r2SCAN run on NiCu3 in Pm-3m finished: Ni phonon band center = 192 cm⁻¹, Cu phonon band center = 182 cm⁻¹